| formula | symmetry | case | functional | volume [Å³/atom] |
|---|---|---|---|---|
| Sr4As2ClBr | No. 10 | +2% biaxial strain in the (100) plane | DFT (r2SCAN) | 33.0 |
| Ti2NbV2Fe | C2/m | -3% biaxial strain in the (100) plane | DFT-PBEsol | 14.2 |
| nickel zinc arsenide NiZnAs | No. 216 | - | hybrid DFT (HSE06) | 14.8 |
| Mo-Ir compound MoIr7 | No. 225 | - | SevenNet-0 (machine-learned potential) | 14.7 |